Calculated properties

DFT-r2SCAN run on KMnCl2F2 (space group C2/m) finished: total magnetic moment per atom = 0.00 Bohr magnetons per atom
DFT-PBE run on D03 V3Al finished: total magnetic moment per atom = 0.00 Bohr magnetons per atom
DFT-r2SCAN run on tetragonal Ti2ReB2 (space group P4/mbm, #127) finished: total magnetic moment per atom = 0.00 Bohr magnetons per atom
DFT-r2SCAN run on CaZn2F6 (space group P42/mnm) finished: total magnetic moment per atom = 0.00 Bohr magnetons per atom